Computed values

Compound	Case	Method	Remark	Net Ru growth per cycle (100 °C) [atoms/nm²]	Net Ru growth per cycle (200 °C) [atoms/nm²]
thermal ALD Ru on Ru(0001), pulse sequence Ru(C5H5)(CO)2(C2H5) → CH₃OH	doses: 10 Pa for 2 s then 100 Pa for 10 s, with 5 s purges	a mean-field microkinetic model on RPBE//rev-vdW-DF2 (worse than guessing on published processes)	this model missed its lab check; the model has no sink for the precursor's carbon, so any that stays limits growth; no growth of Ru, with solid C favoured; that may be false, as this functional puts deposition too far uphill; not yet steady	0.012	0.00